Computed values

formula; system; method; lowest of the three Si normal-mode frequencies in a rigid host [cm^-1]; middle of the three vibrational frequencies of Si (host atoms fixed) [cm^-1]; largest of the three silicon vibration frequencies in the rigid-lattice approximation [cm^-1]
adatom of silicon on the NiAl(110) surface terminated by a mixed aluminum–nickel layer; 1.4 Si atoms/nm², most stable site; rev-vdW-DF2; 145; 192; 272